SnZrNiO6 (Pna2_1) | r2SCAN+U+rVV10 | mass density 6.36 g cm⁻³ | energy above the lowest-energy combination of other phases 154 meV atom⁻¹
MoO (P4_1) | r²SCAN | mass density 7.96 g cm⁻³ | energy above the lowest-energy combination of other phases 107 meV atom⁻¹ | cohesion energy 5.71 eV/atom
Mg2Os2O7 (I4122) | r²SCAN | mass density 7.20 g cm⁻³ | energy above the lowest-energy combination of other phases 132 meV atom⁻¹ | cohesion energy 5.30 eV/atom
Rh2Fe2YLaGeSi3 (P4mm) | GGA-PBEsol | mass density 7.25 g cm⁻³ | density of states at the Fermi level 0.52 per eV per atom
CuLiNaOF2 (P1) | r²SCAN | mass density 3.77 g cm⁻³ | energy above the lowest-energy combination of other phases 57 meV atom⁻¹ | cohesion energy 4.10 eV/atom
CuAlSn2 (P21) | r²SCAN | mass density 5.63 g cm⁻³ | energy above the lowest-energy combination of other phases 74 meV atom⁻¹ | cohesion energy 3.55 eV/atom | density of states at the Fermi level 0.15 per eV per atom
RhCo3Si2 (P4/nmm) | r²SCAN | mass density 7.96 g cm⁻³ | energy above the lowest-energy combination of other phases 93 meV atom⁻¹ | cohesion energy 5.18 eV/atom | density of states at the Fermi level 0.51 per eV per atom
V3Se5 (P-1) | r2SCAN+rVV10 | mass density 5.68 g cm⁻³ | energy above the lowest-energy combination of other phases 11 meV atom⁻¹ | cohesion energy 4.49 eV/atom | density of states at the Fermi level 0.15 per eV per atom